The reaction Hf(NMe2)4 → HfC8H24N4(H)* (in which the surface's O-H bond parts, with what it took from the surface in brackets; Hf(NMe2)4 = tetrakis(dimethylamido)hafnium) at a full inhibitor layer of dichlorodimethylsilane (bound by SiMe2Cl2 + H* → SiC2H6Cl* + HCl; 3.3 per nm²), less one molecule per cell, on a-HfO2 (6.7 OH/nm²) (1.19 nm² surface unit cell) was studied in r2SCAN+rVV10 (remark: not checked against measurements; one patch of a glass that a learned potential made), where its transition-state level, with the zero of energy at the separated reactants equals 0.01 eV and its barrier height measured from the adsorbed state equals 0.76 eV. The reaction Hf(NMe2)4 → C8H23HfN4* + H* (by C-H scission; Hf(NMe2)4 = tetrakis(dimethylamido)hafnium) at a full inhibitor layer of octylphosphonic acid (bound by OctPO3H2 → PC8H18O3* + ½ H2; 5.4 per nm²), less one molecule per cell, on pristine Cu(111) (1.48 nm² surface unit cell) was studied in r2SCAN+rVV10 (remark: not checked against measurements; from a constrained structure, not a true saddle; the inhibitors move aside, over an unknown barrier; the reference layer relaxed to a lower form), where its transition-state level, with the zero of energy at the separated reactants equals 4.04 eV and its barrier height measured from the adsorbed state equals 4.57 eV. Within r2SCAN+rVV10, the reaction [C6H15O3Si]* + HfCp2Me2 → Me* + [C6H15O3Si]Hf(C5H5)2Me* (HfCp2Me2 = bis(cyclopentadienyl)dimethylhafnium) at a full inhibitor layer of trimethoxy(propyl)silane (bound by Si(nPr)(OMe)3 → SiC6H15O3* + ½ H2; 1.9 per nm²) on pristine Ru(0001) (1.57 nm² surface unit cell) (remark: not checked against measurements; an unconfirmed saddle) is found to have a transition-state level, with the zero of energy at the separated reactants of 0.64 eV and a barrier height measured from the adsorbed state of 1.33 eV. Within r2SCAN+rVV10, the reaction Ru(cymene)(chd) → Ru(chd)* + cymene* (Ru(cymene)(chd) = (1,3-cyclohexadiene)(p-cymene)ruthenium) at a full inhibitor layer of acetic acid (bound by AcOH → C2H3O2* + ½ H2; 5.6 per nm²) on clean TiN(100) (1.78 nm² surface unit cell) (remark: not checked against measurements; a surface atom is drawn up, over an unknown barrier; from a constrained structure, not a true saddle; its electronic state is in doubt; the inhibitors move aside, over an unknown barrier) is found to have a transition-state level, with the zero of energy at the separated reactants of 5.47 eV, a barrier height measured from the adsorbed state of 6.15 eV and a change in transition-state energy on inhibition, inhibited minus uninhibited, most favourable site on each surface of 5.65 eV.